V3NiO8 (P1) by r²SCAN+U -> hole eff. mass (4° from a) 1.5 m0, hole effective mass at 34° from the c axis 14 m0, effective mass of holes at 34° to the ac-plane normal 28 m0
Au5Y3 (P-62m) by r2SCAN meta-GGA -> main component Vzz of the EFG tensor at Y 4.59 ×10²¹ V/m², asymmetry parameter of the electric field gradient at Y 0.05
Sc4NiSi8 (Pmm2) by r2SCAN meta-GGA -> average net Bader charge per Sc atom 1.51 e, average net Bader charge per Ni atom -1.20 e, average net Bader charge per Si atom -0.61 e
In2MgLa2 (C2/m) by r2SCAN meta-GGA -> slope of ln(magnetic moment) vs. ln(volume) 0.73, bulk modulus of elasticity 47.8 GPa
KRbCl2F2 (I4mm) by r2SCAN meta-GGA -> calculated direct band gap 3.34 eV
C8H16N2O6S (C2/c) by r²SCAN+rVV10 -> ΔEf -0.56 eV/atom
Zn2RhSr2 (C2/m) by r2SCAN meta-GGA (remark: metallic, and in good metals electrons carry most of the heat) -> Pugh ratio (K/G) 2.22, longitudinal acoustic velocity 3.43 km/s, transverse sound velocity 1.82 km/s, average sound velocity 2.03 km/s, characteristic Debye temperature Θ 205 K, minimum lattice thermal conductivity κ_min 0.45 W m⁻¹ K⁻¹
C12H12Cu2N8 (P2_1/c) by r²SCAN+rVV10 shifted to the HSE06 gap -> direct optical absorption onset E_onset at 1 μm⁻¹ 2.98 eV, calculated offset of the absorption onset above the band gap 0.02 eV, direct optical absorption onset E_onset at 10 μm⁻¹ 3.04 eV, absorption coefficient at 589 nm from direct transitions 0.00 per μm, maximum theoretical PV efficiency for a 0.5-micrometer-thick absorber (direct absorption only) 4.6 %
α-S by r²SCAN with spin–orbit coupling -> spin-orbit-induced spin splitting in the valence band 0.00 meV, coefficient α of the SOC-induced valence-band spin splitting 0.00 eV Å, conduction-electron spin splitting 0.00 meV, conduction band spin splitting parameter αc 0.00 eV Å
UAg2Y2Se6 (P-1) by r²SCAN+rVV10 -> average Bader volume per Ag atom 20.5 Å3, average Bader volume per Y atom 15.2 Å3, average Bader volume per U atom 20.4 Å3, average Bader volume per Se atom 33.6 Å3
Co2FeY2 (Immm) by r2SCAN meta-GGA -> shortest Co–Co distance 2.42 angstrom, closest Fe–Co contact distance 2.44 angstrom, closest Y–Co contact distance 2.92 angstrom
PtSnSe4 (C2/m) by r²SCAN+rVV10 -> elastic tensor component C46 -6.1 GPa
Si7C (P-43m) by r2SCAN meta-GGA -> Re εr at 633 nm wavelength 14, absorptive part ε2 of the complex permittivity for 633 nm light 2.0
ScBaP (P4/nmm) by r²SCAN+rVV10 -> average net Bader charge per Ba atom 0.91 e, average net Bader charge per Sc atom 1.33 e, average net Bader charge per P atom -2.25 e
HoNi4Cd (F-43m) by r2SCAN meta-GGA -> bulk modulus of elasticity 147 GPa
SrMg5Cu2 (Immm) by r2SCAN meta-GGA -> hyperbolic bandwidth 0.00 eV, interband ε2 averaged over 800–2500 nm 35